DFT results

According to r2SCAN+D3(BJ)-ATM+SOC, the (11-20) Pt2AuZn7 surface [P3m1] (6.4 Å thick film) (remark: doubtful) has a density of states N(E) averaged over approximately EF ± 0.2 eV of 0.378 states/eV per atom.
At the DFT (r2SCAN) level, the (110) La3Zn2Al surface [P4/mmm] (7.8 Å thick film) (remark: doubtful) shows a density of states N(E) averaged over approximately EF ± 0.2 eV of 0.771 states/eV per atom.